PBEsol on HSE06 geometries predicts that an O vacancy (charge -2; 4.2 Å into the amorphous ZrO2 from the interface; nearest its centre are Zr at 2.0 Å, Zr at 2.1 Å and O at 2.2 Å) in a stack of a-ZrO2 on a-Al2O3 (remark: atoms' shifts narrowly missed their lab check; one small model of the interface) has an initial-state contribution to the defect-induced Zr 3d binding-energy shift of an atom 2.9 Å from the defect's center of -0.44 eV, an initial-state contribution to the defect-induced O 1s binding-energy shift of an atom 3.0 Å from the defect's center of -0.20 eV, an initial-state contribution to the defect-induced O 1s binding-energy shift of an atom 3.1 Å from the defect's center of -0.06 eV, a defect-induced O 1s core-level binding energy shift (initial-state approximation, single atom at 3.2 Å from the defect centre, 3rd highest in value of 3 groups there) of -0.26 eV, a defect-induced chemical shift of the oxygen 1s binding energy (initial state, one atom, 2nd highest value among 3 environments at 3.2 Å from the defect centre) of -0.18 eV and an initial-state ΔBE(O 1s) due to the defect (single atom, highest ΔBE of 3 site types 3.2 Å from defect center) of -0.06 eV.